Calculated properties

## NaZnP (P4/nmm), neutral P vacancy (VP), 24 atoms per supercell
r2SCAN meta-GGA results
remark: doubtful
cell spin magnetic moment: 0.480 Bohr magnetons
maximum atom-resolved spin moment: 0.033 Bohr magnetons

## HfTiO₄ (Pmc2₁), Nb at the Ti position (NbTi), 1/4 substitution
vdW-DF results
remark: doubtful: the moment doesn't fit the electron count, so bands are partly filled on this k-mesh
cell spin magnetic moment: 0.563 Bohr magnetons
maximum atom-resolved spin moment: 0.151 Bohr magnetons